DFT results

tetragonal Br4CaCs2 in I4/mmm by r²SCAN+rVV10 → bulk elastic modulus 18 GPa
HgN3 in P21/c by r²SCAN+rVV10 → bulk elastic modulus 29 GPa
orthorhombic CdN2Si in Pna2_1 by r²SCAN+rVV10 → bulk elastic modulus 194 GPa
Pd5Al2Si in Pbam by DFT-LDA → bulk elastic modulus 193 GPa
tetragonal KN2W in I-42d by r²SCAN+rVV10 → bulk elastic modulus 58 GPa
monoclinic tellurium pentoxide (Te2O5) in P2_1 by r²SCAN+rVV10 → bulk elastic modulus 56 GPa
DyScSb in P4/nmm by r2SCAN meta-GGA → bulk elastic modulus 75 GPa
4H-barium manganese trioxide in P6_3/mmc by r²SCAN+U → bulk elastic modulus 132 GPa
monoclinic CrO6RbU in P2_1/c by r²SCAN+U → bulk elastic modulus 40 GPa
trigonal Fe4NbTi in P-3m1 by r2SCAN meta-GGA → bulk elastic modulus 154 GPa
Rb2RuONBr5 in Pnma by r²SCAN+rVV10 → bulk elastic modulus 17 GPa
orthorhombic Ge3Ni2Y3 in Cmcm by r2SCAN meta-GGA → bulk elastic modulus 102 GPa
orthorhombic heptachromium tricarbide by DFT (PBEsol) → bulk elastic modulus 335 GPa
LiMg3(PO4)(P2O7) in Pnma by r2SCAN meta-GGA → bulk elastic modulus 93 GPa
monoclinic Mg2PSb3Sn2 in C2 by r²SCAN+rVV10 → bulk elastic modulus 46 GPa
triclinic Li4O10V5 in P-1 by r²SCAN+U → bulk elastic modulus 115 GPa
tetragonal SbTe4Y5 in I4/mmm by r²SCAN+rVV10 → bulk elastic modulus 65 GPa
Mn3Si in I4/mmm by r2SCAN meta-GGA → bulk elastic modulus 150 GPa
orthorhombic ScTi in Pbcm by r2SCAN meta-GGA → bulk elastic modulus 67 GPa
orthorhombic N3ScZr2 in Immm by r2SCAN meta-GGA → bulk elastic modulus 248 GPa
Ni5Be3 in Cmmm by r2SCAN meta-GGA → bulk elastic modulus 206 GPa
orthorhombic BaHf4N6 in Cmcm by r2SCAN meta-GGA → bulk elastic modulus 193 GPa
orthorhombic B4Co5Sc2 in Fmmm by r2SCAN meta-GGA → bulk elastic modulus 213 GPa
orthorhombic N5Sc4Ta in Immm by r2SCAN meta-GGA → bulk elastic modulus 242 GPa